Simulation summary

1. amorphous InGaZnO4 with 6.9 OH groups/nm², O atom (in CH4AlO; bonded to H and Al; accepting an H bond from O) of the adsorbed product of the step O-AlMe2* + H2O → O-AlMe(OH)* + CH4 (earlier: AlMe3 monomer binds at O-H and loses Me as CH4), coverage 0.86 per nm²: HSE06 ΔSCF on r²SCAN+rVV10 geometries (remark: its lab check passed, but had no case like this; one small patch, and a learned potential made the glass; the surface is metastable, as it has a lower form; the product may have lower forms) oxygen 1s ionisation energy referred to the adsorbate-free surface's vacuum level after calibration against a single measured line 535.61 eV, O 1s CLS relative to the substrate component 1.08 eV
2. amorphous Al2O3 with 7.2 OH groups/nm², O atom (bonded to C) of intact adsorbed RuCpEt(CO)2, coverage 0.90 per nm²: HSE06 ΔSCF on r²SCAN+rVV10 geometries (remark: its lab check passed, but had no case like this; one small patch, and a learned potential made the glass; the surface is metastable, as it has a lower form) oxygen 1s ionisation energy referred to the adsorbate-free surface's vacuum level after calibration against a single measured line 538.87 eV, O 1s CLS relative to the substrate component 2.88 eV
3. hydroxylated monoclinic HfO2(-111), with 2.3 terminal OH and 2.3 bridging OH per nm², surface O atom (bonded to Hf, and to Hf of the adsorbate; level with the adsorbate-free surface's top heavy atom) beside the adsorbed product of the step O-H* + O-Hf(NEtMe)3* → (O)2Hf(NEtMe)2* + HNEtMe (earlier: Hf(NEtMe)4 binds at O-H and loses NEtMe as HNEtMe), coverage 0.76 per nm²: r²SCAN ΔSCF on r²SCAN+rVV10 geometries (remark: its lab check passed, but had no case like this; the product may have lower forms) oxygen 1s ionisation energy referred to the adsorbate-free surface's vacuum level after calibration against a single measured line 534.60 eV, O 1s CLS relative to the substrate component -0.60 eV, initial-state O 1s chemical shift referenced to the substrate signal -0.66 eV, final-state contribution to the O 1s core-level shift relative to the substrate peak 0.06 eV
4. α-cristobalite SiO2(101) with 4.9 single silanols per nm², O atom (bonded to C and Hf; accepting an H bond from O; one of 4 alike) of intact adsorbed Hf(OMe)4, coverage 0.61 per nm²: PBEsol ΔSCF on r²SCAN+rVV10 geometries (remark: its lab check passed, but had no case like this) oxygen 1s ionisation energy referred to the adsorbate-free surface's vacuum level after calibration against a single measured line 536.74 eV, O 1s CLS relative to the substrate component -1.20 eV
5. H–Si(100)(2×1) with one Si–H bond per dimer atom, O atom (in C3H9HfO3; bonded to C and Hf; one of 3 alike) of the adsorbed product of the step Si-H* + Hf(OMe)4 → Si-Hf(OMe)3* + MeOH, coverage 0.85 per nm²: HSE06 ΔSCF on r²SCAN+rVV10 geometries (remark: its lab check passed, but had no case like this; the product may have lower forms) oxygen 1s ionisation energy referred to the adsorbate-free surface's vacuum level after calibration against a single measured line 536.65 eV
6. β-Si3N4(0001) slab terminated by 6.0 NH2 and 6.0 NH per square nanometer of surface, O atom (in C8H8O2Ru; bonded to C; one of 2 alike) of the adsorbed product of the step Ru(chd)(CO)3 → Ru(chd)(CO)2* + CO (chd = 1,3-cyclohexadiene), coverage 0.67 per nm²: PBEsol ΔSCF on r²SCAN+rVV10 geometries (remark: its lab check passed, but had no case like this; the product may have lower forms) oxygen 1s ionisation energy referred to the adsorbate-free surface's vacuum level after calibration against a single measured line 536.75 eV
7. orthorhombic Hf0.5Zr0.5O2 thin film between (111)-oriented TiN electrodes, with 5.6 additional oxygen atoms per square nanometer, O atom (bonded to 1 Ti at 1.92 Å and 2 Zr at 2.01 to 2.07 Å; 1.9 Å into the orthorhombic Hf0.5Zr0.5O2 from the electrode's outer plane that the polarization points away from) in a stack: LAK ΔSCF on r²SCAN geometries (remark: atoms' shifts narrowly missed their lab check; one small model of the interface; the oxide has a head-to-head domain wall; the oxide's binding energies are probably too high) O 1s binding energy relative to the Fermi level, calibrated to one measured line 530.28 eV
8. monoclinic HfO2(010) between TiN(001) electrodes with 3.7 more O per nm², O atom (bonded to 1 Ti at 2.08 Å and 3 Hf at 2.19 to 2.25 Å; 2.8 Å from the defect's centre; 2.1 Å into the monoclinic HfO2(010) from the electrode's outer plane) at an O vacancy (2.0 Å into the monoclinic HfO2(010) from the electrode's outer plane) in a stack: r²SCAN ΔSCF (remark: atoms' shifts narrowly missed their lab check; one small model of the interface; includes a wider rearrangement of the stack; atoms move off their sites; the defect has rebonded away from its first site; the oxide's binding energies are probably too high) O 1s binding energy relative to the Fermi level, calibrated to one measured line 530.72 eV
9. pristine RuAl(110), O atom (bonded to C and Al, and to Al of the surface) of intact adsorbed AlMe2(OiPr), coverage 1.00 per nm²: RPBE ΔSCF on r²SCAN+rVV10 geometries (remark: its lab check passed, but had no case like this; at best metastable, as a reacted form is lower) O 1s binding energy (referenced to the Fermi level, calibrated to one measured line) 531.50 eV
10. bare Mo(110) slab, O atom (bonded to S, and to Mo of the surface; one of 2 alike) of intact adsorbed MeSO3H, coverage 0.89 per nm²: r²SCAN ΔSCF on r²SCAN+rVV10 geometries (remark: its lab check passed, but had no case like this; at best metastable, as a reacted form is lower) O 1s binding energy (referenced to the Fermi level, calibrated to one measured line) 533.16 eV
11. bare CoSi2(111), ending in a Si-Co-Si trilayer, O atom (in CO; bonded to C) of reacted Mo(CO)6 (split into C5MoO5 (on Co and Si) and CO (on Co)), coverage 0.91 per nm²: PBEsol ΔSCF on r²SCAN+rVV10 geometries (remark: its lab check passed, but had no case like this; other products may be lower) O 1s binding energy (referenced to the Fermi level, calibrated to one measured line) 532.02 eV
12. sandwich of non-crystalline Ta2O5 between TiN(001) slabs (oxygen content raised by 5.2 atoms per nm²), mean line of the regular O atoms 3 to 5.5 Å from the metal in the amorphous Ta2O5 in a stack: PBEsol ΔSCF on r²SCAN geometries (remark: one small model of the interface; the oxide's binding energies are probably too high) O 1s binding energy relative to the Fermi level, calibrated to one measured line 530.49 eV
13. pristine C54 TiSi2(001), O atom (bonded to Si and Ti of the surface; one of 2 alike) of reacted O3 (split into 3 × O (on Si and Ti)), coverage 0.64 per nm²: PBEsol ΔSCF on r²SCAN+rVV10 geometries (remark: its lab check passed, but had no case like this; the thin slab distorts; the surface is metastable, as it has a lower form; other products may be lower) O 1s binding energy (referenced to the Fermi level, calibrated to one measured line) 530.38 eV
14. gaseous dichlorodioxomolybdenum (MoO2Cl2), O atom (bonded to Mo; one of 2 alike), isolated molecule: HSE06 ΔSCF on r²SCAN+rVV10 geometries (remark: its lab check passed, but lacked some of these elements) oxygen 1s ionisation energy referred to the vacuum level and calibrated against one measured line 538.44 eV, O 1s binding energy shift relative to O bonded to 2 H in gas-phase H2O -1.46 eV
15. gaseous thionyl chloride (SOCl2), O atom (bonded to S), isolated molecule: RPBE ΔSCF on r²SCAN+rVV10 geometries oxygen 1s ionisation energy referred to the vacuum level and calibrated against one measured line 539.01 eV, O 1s binding energy shift relative to O bonded to 2 H in gas-phase H2O -0.89 eV
16. hydroxyl-terminated wurtzite ZnO(0001) with bridging OH at a surface density of 5.6 nm⁻², O atom (bonded to H and C, and to Zn of the surface; accepting an H bond from O, donating an H bond to O) of intact adsorbed EtOH, coverage 0.92 per nm²: HSE06 ΔSCF on r²SCAN+rVV10 geometries (remark: the slab has an unscreened polarization field; the slab's own field lowers the top's lines by roughly 0.2 eV against the substrate's; at best metastable, as a reacted form is lower; a bond of the surface opens) oxygen 1s ionisation energy referred to the adsorbate-free surface's vacuum level after calibration against a single measured line 535.50 eV, O 1s CLS relative to the substrate component 2.38 eV
17. bare Ir(111) slab, O atom (bonded to 2 H, and to Ir of the surface) of intact adsorbed H2O, coverage 0.98 per nm²: PBEsol ΔSCF on r²SCAN+rVV10 geometries O 1s binding energy (referenced to the Fermi level, calibrated to one measured line) 533.04 eV
18. bare monoclinic-phase ZrO2 (-111) substrate, surface O atom (bonded to 2 Zr, and to Si of the adsorbate; 0.2 Å above the adsorbate-free surface's top heavy atom) beside reacted SiH2I2 (split into H2ISi (on O and Zr) and I (on Zr)), coverage 0.75 per nm²: r²SCAN ΔSCF on r²SCAN+rVV10 geometries (remark: its lab check passed, but had no case like this; other products may be lower) oxygen 1s ionisation energy referred to the adsorbate-free surface's vacuum level after calibration against a single measured line 536.37 eV, O 1s CLS relative to the substrate component 1.22 eV, initial-state O 1s chemical shift referenced to the substrate signal 0.51 eV, final-state contribution to the O 1s core-level shift relative to the substrate peak 0.71 eV